MnFeZnGa in I-4m2 by r2SCAN meta-GGA → V_zz at the Zn nucleus -5.04 ×10²¹ V/m², η of the EFG at Zn 0.00, Zn quadrupolar coupling constant C_Q (absolute value) 14.9 MHz, maximum zinc nuclear quadrupole resonance (NQR) frequency 4.46 MHz, V_zz at the Ga nucleus -5.59 ×10²¹ V/m², η of the EFG at Ga 0.00
Tm(OH)2Cl in Pnma by r2SCAN+rVV10 → V_zz at the Cl nucleus -5.20 ×10²¹ V/m², η of the EFG at Cl 0.53, Cl quadrupolar coupling constant C_Q (absolute value) 10.3 MHz, maximum chlorine nuclear quadrupole resonance (NQR) frequency 5.37 MHz
C18H16N2O2 in Pnc2 by r2SCAN+rVV10 → V_zz at the O nucleus -15.5 ×10²¹ V/m², η of the EFG at O 0.08, O quadrupolar coupling constant C_Q (absolute value) 9.60 MHz, maximum oxygen nuclear quadrupole resonance (NQR) frequency 2.88 MHz, V_zz at the N nucleus -9.71 ×10²¹ V/m², η of the EFG at N 0.03
Cr3GaC2 in P6_3/mmc by r2SCAN meta-GGA → V_zz at the Ga nucleus -14.6 ×10²¹ V/m², η of the EFG at Ga 0.00, Ga quadrupolar coupling constant C_Q (absolute value) 60.5 MHz, maximum gallium nuclear quadrupole resonance (NQR) frequency 30.3 MHz, V_zz at the C nucleus 0.43 ×10²¹ V/m², η of the EFG at C 0.00
DyAl2Si2 in P-3m1 by r2SCAN meta-GGA → V_zz at the Al nucleus -0.19 ×10²¹ V/m², η of the EFG at Al 0.00, Al quadrupolar coupling constant C_Q (absolute value) 0.679 MHz, maximum aluminum nuclear quadrupole resonance (NQR) frequency 0.204 MHz, V_zz at the Si nucleus -0.49 ×10²¹ V/m², η of the EFG at Si 0.00
Ba5Ta2O9(O2) in C2/c by r2SCAN meta-GGA → V_zz at the Ta nucleus -4.96 ×10²¹ V/m², η of the EFG at Ta 0.51, Ta quadrupolar coupling constant C_Q (absolute value) 380 MHz, maximum tantalum nuclear quadrupole resonance (NQR) frequency 79.3 MHz
Ca2Pd3GaAl4 in P-4m2 by r2SCAN meta-GGA → V_zz at the Ca nucleus 1.39 ×10²¹ V/m², η of the EFG at Ca 0.38, Ca quadrupolar coupling constant C_Q (absolute value) 1.37 MHz, maximum calcium nuclear quadrupole resonance (NQR) frequency 0.289 MHz, V_zz at the Ga nucleus -4.19 ×10²¹ V/m², η of the EFG at Ga 0.00
SrIr in Cmcm by r2SCAN meta-GGA → V_zz at the Sr nucleus 3.75 ×10²¹ V/m², η of the EFG at Sr 0.18, Sr quadrupolar coupling constant C_Q (absolute value) 27.7 MHz, maximum strontium nuclear quadrupole resonance (NQR) frequency 4.60 MHz
MnIn2SeS3 in P1 by r2SCAN+rVV10 → V_zz at the Mn nucleus 1.27 ×10²¹ V/m², η of the EFG at Mn 0.27, Mn quadrupolar coupling constant C_Q (absolute value) 10.1 MHz, maximum manganese nuclear quadrupole resonance (NQR) frequency 3.00 MHz, V_zz at the Se nucleus -19.5 ×10²¹ V/m², η of the EFG at Se 0.46
RbOH·3H2O in P2_1/c by r2SCAN+rVV10 → V_zz at the Rb nucleus 2.68 ×10²¹ V/m², η of the EFG at Rb 0.83, Rb quadrupolar coupling constant C_Q (absolute value) 8.66 MHz, maximum rubidium nuclear quadrupole resonance (NQR) frequency 4.80 MHz
chalcopyrite MgSiAs2 in I-42d by r2SCAN meta-GGA → V_zz at the As nucleus -17.5 ×10²¹ V/m², η of the EFG at As 0.84, As quadrupolar coupling constant C_Q (absolute value) 132 MHz, maximum arsenic nuclear quadrupole resonance (NQR) frequency 73.1 MHz
LaTiPd6 in P4/mmm by r2SCAN meta-GGA → V_zz at the La nucleus -1.12 ×10²¹ V/m², η of the EFG at La 0.00, La quadrupolar coupling constant C_Q (absolute value) 5.58 MHz, maximum lanthanum nuclear quadrupole resonance (NQR) frequency 1.19 MHz, V_zz at the Ti nucleus -1.03 ×10²¹ V/m², η of the EFG at Ti 0.00
Y2(CN2)NCl in Cmmm by r2SCAN meta-GGA → V_zz at the C nucleus -4.13 ×10²¹ V/m², η of the EFG at C 0.03, V_zz at the Cl nucleus 1.71 ×10²¹ V/m², η of the EFG at Cl 0.44, Cl quadrupolar coupling constant C_Q (absolute value) 3.38 MHz, maximum chlorine nuclear quadrupole resonance (NQR) frequency 1.74 MHz
HfMnCu4 in F-43m by r2SCAN meta-GGA → V_zz at the Hf nucleus 0.00 ×10²¹ V/m², V_zz at the Mn nucleus 0.00 ×10²¹ V/m², V_zz at the Cu nucleus -4.02 ×10²¹ V/m², η of the EFG at Cu 0.00, Cu quadrupolar coupling constant C_Q (absolute value) 21.4 MHz, maximum copper nuclear quadrupole resonance (NQR) frequency 10.7 MHz
VPt5Ge in P4/mmm by r2SCAN meta-GGA → V_zz at the V nucleus -2.71 ×10²¹ V/m², η of the EFG at V 0.00, V quadrupolar coupling constant C_Q (absolute value) 3.41 MHz, maximum vanadium nuclear quadrupole resonance (NQR) frequency 0.730 MHz, V_zz at the Ge nucleus 1.62 ×10²¹ V/m², η of the EFG at Ge 0.00
wurtzite-stannite Cu2MnGeSe4 by r2SCAN meta-GGA → V_zz at the Cu nucleus -1.66 ×10²¹ V/m², η of the EFG at Cu 0.64, Cu quadrupolar coupling constant C_Q (absolute value) 8.81 MHz, maximum copper nuclear quadrupole resonance (NQR) frequency 4.70 MHz, V_zz at the Mn nucleus 1.16 ×10²¹ V/m², η of the EFG at Mn 0.20